crystal, symmetry, functional, remark, calculated E_gap [eV]
Na₂Pa₂O₅Cl₂, "I4/mmm, #139", HSE06, -, 4.66
Fe7Si4O16, P21/c, r²SCAN+U, -, 1.22
TaCo, "Pnma, #62", r2SCAN, -, 0.00
Cs₂NaRuCl₆, "P3̄m1, #164", HSE06, -, 2.12
CsBa(CO₃)F, "P6̄m2, #187", HSE06, -, 5.90
Ti₈Nb₂Ir, "C2/m, #12", r2SCAN, -, 0.00
MgCrP₄O₁₂, "C2/c, #15", HSE06, -, 3.71
LaBi3S6, P21/m, r²SCAN+rVV10, -, 1.64
Li₄Y₃USe₈, "R3̄m, #166", HSE06, -, 1.01
C₂₆H₂₈CdN₄O₈, "P1̄, #2", HSE06, -, 3.68
HoIr₂Si₂, "P4/nmm, #129", r2SCAN, 4f levels left out, 0.00
Ba₃Al₂ThO₈, "P3̄m1, #164", HSE06, -, 5.33
RbNaYF5, C2/c, HSE06, -, 8.41
Rb₃AuS₂, "R3̄c, #167", r²SCAN+rVV10, -, 2.61
HfTiNb, "C2/m, #12", r2SCAN, -, 0.00
trichloroethane, "Pnma, #62", r²SCAN+rVV10, -, 4.88